Calculated properties

Calculations on an O atom (bonded to 1 In, 1 Ga and 2 Zn; 3.59 Å from the defect) at an O vacancy (charge +2; the missing O was bonded to 1 In, 1 Ga and 2 Zn; nearest metals Zn at 1.9 Å, Ga at 2.1 Å, Zn at 2.5 Å, In at 3.0 Å and Ga at 3.1 Å) in amorphous InGaZnO4 with LAK on r2SCAN geometries (remark: such values missed their lab check; a learned potential made the glass) yield a ¹⁷O C_Q of 2.57 MHz.